Compound & Space group & System & Functional & Surface energy [J/m2] \\
\hline
orthorhombic Bi₃IrO₇ & Cmcm, #63 & (110) face & r2SCAN & 0.65 \\